Formula, Symmetry, System, Functional, Remark, Highest phonon wavenumber at q = 0 (without LO–TO splitting) [cm^-1]
rhombohedral BaTiF6, "R-3m, no. 166", +1.2% uniaxial deformation along [11-20], PBEsol, without LO-TO splitting, 604
monoclinic SnGe3S4, "Pm, no. 6", fixed SnGe3Se4 cell, r2SCAN+rVV10, without LO-TO splitting, 332
tetragonal Zr2VRh, "P4/mmm, no. 123", -, PBEsol, without LO-TO splitting, 242
monoclinic Cu2CdSiSTe2Se, "Cm, no. 8", sheared by +3.6% between the [100] and [010] axes, PBEsol, without LO-TO splitting, 428
cubic LiNbOsPb, "F-43m, no. 216", -, r2SCAN, without LO-TO splitting, 374
BaAsH, P21/m, -, r2SCAN, without LO-TO splitting, 1993
rhombohedral Ni3Zn3Al, "R-3m, no. 166", -, PBEsol, without LO-TO splitting, 351
TaSi, Cmcm, -, HSE06, without LO-TO splitting, 468
rhombohedral Pb4SSe2Te, "R3m, no. 160", at 2 GPa, r2SCAN, without LO-TO splitting, 207
trigonal Nb3Se2Te4, "P3m1, no. 156", at 4 GPa, rVV10, without LO-TO splitting, 279
ZrTaZn, Imma, -, PET-OMAD-S (machine-learned potential), without LO-TO splitting, 272
Zn2Al7, P-31m, -, PET-OMat-S (machine-learned potential), without LO-TO splitting, 277
rhombohedral BaPdZn2, "R-3m, no. 166", +2.4% biaxial strain parallel to (0001), HSE06, without LO-TO splitting, 144
tetragonal CaFe2Si2, "I4/mmm, no. 139", -1% uniaxial deformation along [100], PBEsol, without LO-TO splitting, 417
Zr2Al, I4/mcm, -, HSE06, without LO-TO splitting, 363
NaCuSe, Cmcm, at 2 GPa, PBEsol, without LO-TO splitting, 322
rhombohedral PdHgF6, "R-3, no. 148", -, r2SCAN, without LO-TO splitting, 571
rhombohedral SnSb2S2Te2, "R3m, no. 160", "+2.4% [1-100] uniaxial strain, lateral dimensions fixed", r2SCAN+rVV10, without LO-TO splitting, 235
Mg2Cd3S4Te, R3m, on the lattice of Mg2Zn3S4Te, PBEsol, without LO-TO splitting, 461
tetragonal MgIn2GeN4, "I-42m, no. 121", -, r2SCAN+D3(BJ)-ATM, without LO-TO splitting, 701
trigonal RaAlO6I, "P312, no. 149", -, LDA, without LO-TO splitting, 707
trigonal ZrSnSSe3, "P3m1, no. 156", at 0.5 GPa, rVV10, without LO-TO splitting, 287
tetragonal YTeI, "P4/nmm, no. 129", -, PBEsol, without LO-TO splitting, 174
rhombohedral TaNbCo3Cu, "R3m, no. 160", +3% biaxial strain parallel to (0001), HSE06, without LO-TO splitting, 400